Task: estimate the PBE+D3(BJ) result for the point defect Bi_Se (next to 2 Ti and 1 Zr) in ordered Zr0.5Ti0.5Se2 (P2/m) (under -1.5% of biaxial strain in the (100) plane, 12.5% Bi).
Answer: lattice parameter a 6.187 Å, length of lattice vector b 3.559 Å, length of lattice vector c 6.171 Å, mean distance between the dopant and its 3 nearest neighbours 2.976 Å and atomic volume change ΔΩ/Ω_0 3.598 %

Q: What does PBE give for GaInPSb (P3m1)?
A: The volume is 28.2 Å³ per atom.

Task: estimate the PBE+D3(BJ) result for the (110) facet of stishovite (SiO2) (P42/mnm) (6.0 Å film) (remark: doubtful: it includes the strain energy of another functional's geometry).
Answer: surface energy 1.24 J m⁻²
Experimentally, SiO2 (amorphous) has a mean surface energy of 0.26 J/m² (296 K, total surface energy, anhydrous, heat of solution).

Task: estimate the rev-vdW-DF2 result for ordered Sn0.25Si0.75O2 (C2/m).
Answer: volume 8.9 Å³ per atom